Simulation summary

| Crystal | Symmetry | Case | Functional | dNN(Si–C) [Å] | Spring constant for stretching between silicon and the closest carbon atom [eV/Å²] | Interatomic distance r between Si and its 2nd–4th closest C atoms [Å] | k_stretch(Si–C) for the 2nd–4th closest C atoms to Si [eV/Å²] | Si–C distance (5th nearest C atom) [Å] | Si–C stretching force constant for the 5th nearest C atom [eV/Å²] |
|---|---|---|---|---|---|---|---|---|---|
| C | Fd-3m | interstitial Si, charge -1, 1 unpaired electron | DFT (r2SCAN) | 1.64 | 37.2 | 1.74 | 26.3 | 1.77 | 17.4 |